First-principles data

## SrSnP (space group P4/nmm), neutral P vacancy, 24-atom cell
r²SCAN results
maximum atomic displacement in the host lattice: 0.287 Å

## MgZn4O5 (space group Cm, #8)
HSE06@PBE results
calculated largest E_g near the Fermi energy: 2.785 eV
calculated occupied-unoccupied gap: 2.785 eV
observed: Zn0.8Mg0.2O (alloy, wurtzite, P63mc): optical gap 3.75 eV (film, 300 K, nominal composition, Mg fraction 0.1725 by EDX, Tauc plot of absorption)

## MoPt2 (space group Immm), (001) surface, 16.5 Å film
PBEsol results
electron work function: 5.5 eV

## Ti2SnSiO8 (space group I-4m2, #119)
mBJ results
conduction-band effective mass: 3.39 m_e

## LiPtGa2 (space group Fm-3m, #225), Zn at the Ga position, 1 in 16
PBEsol results
cell length a: 6.098 Å
doped-site bond distance d_avg, averaged over the 8 nearest neighbours: 2.639 Å
relative change in volume per atom: -0.004 %

## HfSnO4 (space group Cmmm, #65), (100)-oriented surface, 13.5 Å film
LDA results
E_vac − E_VBM: 7.8 eV

## CoNi3B2 (space group Fmm2, #42), (110)-oriented surface, 7.3 Å film
PBE results
N(E) within ~0.2 eV of E_F: 0.900 states/eV per atom
spin polarization P close to the Fermi level: -31.82 %
maximum atom-resolved spin moment: 1.122 μ_B

## SnSiGe2 (space group P3m1, #156), As at the Ge position (next to 1 Ge and 3 Sn), under +2% of biaxial strain in the (0001) plane, 5.56% As
PBE results
N(E) within ~0.4 eV of E_F: 0.142 states/eV per atom